DFT results

Formula & Space group & Functional & Remark & Result \\
\hline
TiCd2 & P63/mmc & DFT-PBEsol & doubtful: it includes the strain energy of another functional's geometry & formation enthalpy 0.15 eV/atom \\
NaYAsBr & R3m & DFT-r2SCAN & - & lowest ω$_{opt}$(Γ) (< 0 if imaginary) 65.86 1/cm; average ε$_∞$ 5.617 \\